Simulation summary

triclinic Co3AuO6 (P-1, triclinic) was studied in r2SCAN+U, where its density equals 7.87 g/cm³, its energy above competing phases equals 71 meV/atom and its states at Fermi level equals 0.13 per eV per atom. Within r2SCAN+U, monoclinic Rb2BiCu3F11 (Cm, monoclinic) is found to have a density of 4.63 g/cm³. Experimentally, Ge3N4 (rhombohedral, R-3) has a density of 5.25 g/cm³ (pycnometry). Within r2SCAN, tetragonal Ge3N4 (I-42m, tetragonal) is found to have a density of 5.44 g/cm³ and a cohesive energy of 4.43 eV/atom. Within r2SCAN, orthorhombic BaTi2PdAs4 (Pbcm, orthorhombic) is found to have a density of 6.32 g/cm³, an energy above competing phases of 67 meV/atom, a cohesive energy of 4.30 eV/atom and a states at Fermi level of 0.39 per eV per atom. Within r2SCAN, trigonal Ti2WCo9 (P-3m1, trigonal) is found to have a density of 9.83 g/cm³, an energy above competing phases of 80 meV/atom, a cohesive energy of 5.05 eV/atom and a states at Fermi level of 0.80 per eV per atom. Within r2SCAN, tetragonal GaNbO4 (I4_1/a, tetragonal) is found to have a density of 6.25 g/cm³, an energy above competing phases of 32 meV/atom and a cohesive energy of 5.97 eV/atom. Within r2SCAN, hexagonal Ti2Ga2N (P-6m2, hexagonal) is found to have a density of 5.86 g/cm³, an energy above competing phases of 70 meV/atom, a cohesive energy of 4.98 eV/atom and a states at Fermi level of 0.41 per eV per atom. orthorhombic Zn2InPTe2 (Imm2, orthorhombic) was studied in r2SCAN+rVV10, where its density equals 5.42 g/cm³, its energy above competing phases equals 6 meV/atom and its cohesive energy equals 2.90 eV/atom.